{"formula": "antipolar orthorhombic Pbca Hf0.5Zr0.5O2 with a gallium cation fraction of 18.8% and a compensating oxygen-vacancy concentration of 4.69% of O sites", "case": "cell and ions relaxed to zero stress, single Hf13Zr13Ga6O61 SQS cell", "xc": "PBEsol", "remark": "not checked against measurements", "shortest edge of the pseudocubic cell [Å]": 4.997, "middle edge of the pseudocubic cell [Å]": 5.039, "longest edge of the pseudocubic cell [Å]": 5.175}
{"formula": "antipolar orthorhombic (Pbca) HfO2 with Al on 12.5% of the cation sites and Nb on 12.5% of the cation sites", "case": "stress-free, one quasi-random Hf24Al4Nb4O64 cell", "xc": "PBEsol", "remark": "not checked against measurements", "shortest edge of the pseudocubic cell [Å]": 4.928, "middle edge of the pseudocubic cell [Å]": 5.002, "longest edge of the pseudocubic cell [Å]": 5.160}
{"formula": "P21/c monoclinic phase of HfO2 with Al dopants on 3.12% of cation sites and V co-dopants on 3.12%", "case": "cell and ions relaxed to zero stress, single Hf30AlVO64 SQS cell", "xc": "r²SCAN+rVV10", "remark": "not checked against measurements", "shortest edge of the pseudocubic cell [Å]": 5.080, "middle edge of the pseudocubic cell [Å]": 5.133, "longest edge of the pseudocubic cell [Å]": 5.284}
{"formula": "Pca2₁ ZrO2 with Y on 6.25% and Ta on 6.25% of the cation sites", "case": "polar-phase (001) in-plane lattice, ε∥ = +2%, this phase in its lowest-energy epitaxial orientation, single quasirandom Zr28Y2Ta2O64 supercell", "xc": "PBEsol", "remark": "not checked against measurements", "shortest edge of the pseudocubic cell [Å]": 4.996, "middle edge of the pseudocubic cell [Å]": 5.160, "longest edge of the pseudocubic cell [Å]": 5.366}
{"formula": "tetragonal (P42/nmc) ZrO2 with La on 6.25% of the cation sites, compensating vacancies on 1.56% of the O sites and uncompensated vacancies on 1.56% of the O sites", "case": "stress-free, one quasi-random Zr30La2O62 cell", "xc": "r²SCAN", "remark": "not checked against measurements", "shortest edge of the pseudocubic cell [Å]": 5.126, "middle edge of the pseudocubic cell [Å]": 5.133, "longest edge of the pseudocubic cell [Å]": 5.253}
{"formula": "vacancy-compensated Mg-doped ZrO2 (monoclinic, P21/c) with 6.25% Mg on cation sites and 3.12% vacancies on O sites", "case": "cell and ions relaxed to zero stress, single Zr30Mg2O62 SQS cell", "xc": "HSE06", "remark": "not checked against measurements", "shortest edge of the pseudocubic cell [Å]": 5.150, "middle edge of the pseudocubic cell [Å]": 5.172, "longest edge of the pseudocubic cell [Å]": 5.311}
{"formula": "P42/nmc-phase Hf0.5Zr0.5O2 whose cation sites are 3.12% Be and whose O sites are 1.56% vacant, the vacancies compensating the dopant", "case": "polar-phase (111) in-plane lattice, ε∥ = -2%, this phase in its lowest-energy epitaxial orientation, single quasirandom Zr16Hf15BeO63 supercell", "xc": "r²SCAN+rVV10", "remark": "not checked against measurements; the tetragonal cell is distorted, and is tetragonal only on average", "shortest edge of the pseudocubic cell [Å]": 5.070, "middle edge of the pseudocubic cell [Å]": 5.083, "longest edge of the pseudocubic cell [Å]": 5.191}
{"formula": "P42/nmc-phase ZrO2 whose cation sites are 6.25% La and whose O sites are 1.56% vacant, the vacancies compensating the dopant", "case": "polar-phase (111) in-plane lattice, ε∥ = +2%, this phase in its lowest-energy epitaxial orientation, single quasirandom Zr30La2O63 supercell", "xc": "PBEsol", "remark": "not checked against measurements; the tetragonal cell is distorted, and is tetragonal only on average", "shortest edge of the pseudocubic cell [Å]": 5.131, "middle edge of the pseudocubic cell [Å]": 5.155, "longest edge of the pseudocubic cell [Å]": 5.241}
{"formula": "antipolar orthorhombic (Pbca) HfO2 with Sn on 37.5% of the cation sites", "case": "stress-free, one quasi-random Hf20Sn12O64 cell", "xc": "PBEsol", "remark": "not checked against measurements", "shortest edge of the pseudocubic cell [Å]": 5.000, "middle edge of the pseudocubic cell [Å]": 5.059, "longest edge of the pseudocubic cell [Å]": 5.211}
{"formula": "non-polar orthorhombic HfO2 (space group Pbcn) doped with 6.25 cat.% Ce", "case": "polar-phase (111) in-plane lattice, ε∥ = +3%, this phase in its lowest-energy epitaxial orientation, single quasirandom Hf30Ce2O64 supercell", "xc": "PBEsol", "remark": "not checked against measurements", "shortest edge of the pseudocubic cell [Å]": 5.041, "middle edge of the pseudocubic cell [Å]": 5.231, "longest edge of the pseudocubic cell [Å]": 5.571}
{"formula": "P42/nmc-phase Hf0.5Zr0.5O2 whose cation sites are 6.25% Ca and whose O sites are 3.12% vacant, the vacancies compensating the dopant", "case": "polar-phase (111) in-plane lattice, ε∥ = +2%, this phase in its lowest-energy epitaxial orientation, single quasirandom Hf15Zr15Ca2O62 supercell", "xc": "PBEsol", "remark": "not checked against measurements; the tetragonal cell is distorted, and is tetragonal only on average", "shortest edge of the pseudocubic cell [Å]": 5.111, "middle edge of the pseudocubic cell [Å]": 5.112, "longest edge of the pseudocubic cell [Å]": 5.205}
{"formula": "P42/nmc-phase Hf0.5Zr0.5O2 whose cation sites are 6.25% Ba and whose O sites are 3.12% vacant, the vacancies compensating the dopant", "case": "polar-phase (111) in-plane lattice, ε∥ = +2%, this phase in its lowest-energy epitaxial orientation, single quasirandom Hf15Zr15Ba2O62 supercell", "xc": "LDA", "remark": "not checked against measurements; the tetragonal cell is distorted, and is tetragonal only on average", "shortest edge of the pseudocubic cell [Å]": 5.095, "middle edge of the pseudocubic cell [Å]": 5.142, "longest edge of the pseudocubic cell [Å]": 5.175}